HfSiO4 (I4_1/amd, tetragonal), H interstitial, charge -1, C2h symmetry, local vibrational mode: the 2nd highest of 2, a bend or wag of H across its bonds to Si and Si / r2SCAN meta-GGA / KE(defect H)/KE(mode) 0.95 / angle of the mode eigenvector to the crystallographic c axis at the defect's hydrogen atom 30 deg
2H-WSe2 (P63/mmc), O on Se's site, 2H polytype, at the measured lattice, charge 0, C3v symmetry, local vibrational mode: the highest of 3 / r2SCAN meta-GGA / KE(defect O)/KE(mode) 0.94 / angle of the mode eigenvector to the crystallographic c axis at the defect's oxygen atom 1 deg
α-quartz SiO2 (P3_221, trigonal), O vacancy adjacent to B incorporated on the Si sublattice, charge +1, C1 symmetry, local vibrational mode: the 4th highest of 4, in a phonon gap / r2SCAN meta-GGA (remark: may lie within the host's longitudinal optical band) / modal KE fraction (nearby Si, higher value of 2) 0.29 / fraction of the mode's kinetic energy on one O atom 1.37 Å from the defect B atom 0.26 / KE(defect B)/KE(mode) 0.14 / fraction of the mode's kinetic energy on a nearby Si atom (smaller contribution of 2 such atoms) 0.12 / fraction of the mode's kinetic energy on one O atom 1.36 Å from the defect B atom 0.10
beta-Si3N4, Hf incorporated on the Si sublattice adjacent to B incorporated on the Si sublattice, charge 0, C1 but nearly Cs symmetry, local vibrational mode: the 2nd highest of 3, in a phonon gap / r2SCAN meta-GGA (remark: may lie within the host's longitudinal optical band) / KE(defect B)/KE(mode) 0.39 / fraction of the mode's kinetic energy on one N atom 1.58 Å from the defect B atom 0.33 / fraction of the mode's kinetic energy on one N atom 1.70 Å from the defect B atom 0.03 / angle of the mode eigenvector to the crystallographic c axis at the defect's boron atom 90 deg
4H-SiC (P6_3mc, hexagonal), H interstitial adjacent to a C-on-Si antisite, 4H polytype, charge +1, Cs symmetry, local vibrational mode: the 3rd highest of 6 / r2SCAN meta-GGA (remark: may lie within the host's longitudinal optical band) / KE(defect C)/KE(mode) 0.41 / fractional contribution to the mode kinetic energy from one C neighbor 1.54 Å from the defect's C 0.11 / proportion of the vibrational mode's kinetic energy localised on the carbon neighbour with the greater share among the 2 at 1.53 Å from the defect's carbon 0.08 / fractional contribution to the mode kinetic energy from the lesser contributor of 2 carbon atoms 1.53 Å from the defect's carbon 0.07 / KE(defect H)/KE(mode) 0.05 / kinetic energy fraction of the mode localized on a C neighbor at 1.09 Å from the defect H 0.04
2H-MoS2 (P63/mmc), interstitial H, 2H polytype, at the measured lattice, charge +1, C3v symmetry, local vibrational mode: the 2nd highest of 2, a bend or wag of H across its bond to S, 2-fold degenerate / r2SCAN meta-GGA / KE(defect H)/KE(mode) 0.69 / fraction of the mode's kinetic energy on one S atom 1.36 Å from the defect H atom 0.26
monoclinic HfO2 (P2_1/c, monoclinic), N incorporated on the O sublattice adjacent to Ca incorporated on the Hf sublattice, charge +2, at a 3-fold site of O, C1 symmetry, local vibrational mode: the highest of 2 / r2SCAN meta-GGA / KE(defect N)/KE(mode) 0.59 / fraction of the mode's kinetic energy on one O atom 1.35 Å from the defect N atom 0.28 / fraction of the mode's kinetic energy on one O atom 1.38 Å from the defect N atom 0.13
diamond cubic Si (Fd-3m), Bi on Si's site next to interstitial N, charge +2, Cs symmetry, local vibrational mode: the 2nd highest of 3 / r2SCAN meta-GGA / KE(defect N)/KE(mode) 0.75 / kinetic energy fraction of the mode localized on a Si neighbor at 1.71 Å from the defect N 0.12 / kinetic energy fraction of the mode localized on a Si neighbor at 1.74 Å from the defect N 0.11 / vibration angle of the defect's N atom from a ⟨111⟩ direction 15 deg
α-GaN, H interstitial adjacent to the H interstitial, charge 0, C3v symmetry, local vibrational mode: the 2nd highest of 3, mainly a rattling of the whole H2 molecule, 2-fold degenerate / r2SCAN meta-GGA / mode kinetic energy fraction on one of the two defect H atoms 0.79 / fraction of the mode's kinetic energy on the other of the two defect H atoms 0.17
InGaZnO4 (P2/m, monoclinic), P incorporated on the O sublattice, Ga and Zn ordered in rows, charge +1, C1 but nearly Cs symmetry, local vibrational mode: the only one, mainly a stretch of O-P / r2SCAN meta-GGA (remark: the structure may be metastable in r2SCAN; may lie within the host's longitudinal optical band) / fraction of the mode's kinetic energy on one O atom 1.70 Å from the defect P atom 0.40 / KE(defect P)/KE(mode) 0.17 / kinetic energy fraction of the mode localized on an O atom near the defect 0.12
ordered Hf0.5Zr0.5O2 (Pc, monoclinic), H interstitial adjacent to Ga incorporated on the Hf sublattice, polar orthorhombic phase, Hf and Zr in alternate (001) planes, charge -2, C1 symmetry, local vibrational mode: the 2nd highest of 3 / r2SCAN meta-GGA (remark: the structure may be metastable in r2SCAN) / KE(defect H)/KE(mode) 0.97
monoclinic ZrO2 (P21/c), Al on Zr's site next to C on O's site, charge +3, at a 3-fold site of O, C1 symmetry, local vibrational mode: the 3rd highest of 3 / r2SCAN meta-GGA (remark: may lie within the host's longitudinal optical band) / fraction of the mode's kinetic energy on one O atom 1.31 Å from the defect C atom 0.34 / fraction of the mode's kinetic energy on one O atom 1.27 Å from the defect C atom 0.33 / KE(defect C)/KE(mode) 0.20 / KE(defect Al)/KE(mode) 0.09
zinc-blende InP (F-43m), Be on In's site next to interstitial H, charge 0, C3v symmetry, local vibrational mode: the 4th highest of 7 found about its light atoms, mostly of atoms other than the defect's H and Be / r2SCAN meta-GGA (remark: further local modes may be missing; may lie within the host's longitudinal optical band) / kinetic energy fraction of the mode localised on the largest contributor of the 3 P neighbours at 2.17 Å from the defect Be 0.13 / fraction of the mode's kinetic energy on a P atom 2.17 Å from the defect's Be atom (2nd largest fraction among 3 such atoms) 0.13 / fraction of the mode's kinetic energy on a P atom 2.17 Å from the defect's Be atom (3rd largest fraction among 3 such atoms) 0.12 / mode kinetic energy fraction on the top contributor of 3 nearby P atoms 0.08 / fraction of the mode's kinetic energy on a nearby P atom (2nd largest contribution among 3 such atoms) 0.07 / fraction of the mode's kinetic energy on a nearby P atom (3rd largest contribution among 3 such atoms) 0.06
β-Ga2O3 (C2/m, monoclinic), P incorporated on the Ga sublattice, charge +2, at a 4-fold site of Ga, Cs symmetry, local vibrational mode: the 2nd highest of 4 / r2SCAN meta-GGA / KE(defect P)/KE(mode) 0.44 / fraction of the mode's kinetic energy on one O atom 1.56 Å from the defect P atom 0.28 / fraction of the mode's kinetic energy on one O atom 1.57 Å from the defect P atom 0.25
zinc-blende Si0.5Ge0.5, H interstitial adjacent to the H interstitial, an ordered alloy, charge 0, C2v symmetry, local vibrational mode: the 3rd highest of 4, mainly a rattling of the whole H2 molecule / r2SCAN meta-GGA / mode kinetic energy fraction on one of the two defect H atoms 0.56 / fraction of the mode's kinetic energy on the other of the two defect H atoms 0.41 / vibration angle from a ⟨111⟩ direction for one of the two defect H atoms 11 deg
α-Al2O3, H interstitial adjacent to the H interstitial, charge +2, C1 symmetry, local vibrational mode: the 6th highest of 6, shared by the defect's H and H / r2SCAN meta-GGA / mode kinetic energy fraction on one of the two defect H atoms 0.43 / fraction of the mode's kinetic energy on the other of the two defect H atoms 0.42 / fractional contribution to the mode's kinetic energy from the larger contributor of 2 oxygen atoms 0.99 Å from the defect's hydrogen 0.03 / fraction of the mode's kinetic energy on an O atom 0.99 Å from the defect's H (smaller fraction of 2 such atoms) 0.03 / polar angle θ of the displacement relative to c (one H of the two in the defect) 78 deg
cubic In2O3, Si incorporated on the In sublattice adjacent to N incorporated on the O sublattice, charge 0, C1 symmetry, local vibrational mode: the 2nd highest of 7 found about its light atoms, mainly a stretch of O-Si / r2SCAN meta-GGA (remark: the structure may be metastable in r2SCAN) / fraction of the mode's kinetic energy on one O atom 1.71 Å from the defect Si atom 0.60 / KE(defect Si)/KE(mode) 0.25 / fraction of the mode's kinetic energy on one O atom 1.72 Å from the defect Si atom 0.03 / kinetic energy fraction of the mode localized on an O atom near the defect 0.02 / vibration angle of the defect's Si atom from a ⟨111⟩ direction 17 deg
wurtzite AlN, N self-interstitial adjacent to the H interstitial, charge -2, Cs symmetry, local vibrational mode: the highest of 4 / r2SCAN meta-GGA / KE(defect H)/KE(mode) 0.98 / angle of the mode eigenvector to the crystallographic c axis at the defect's hydrogen atom 90 deg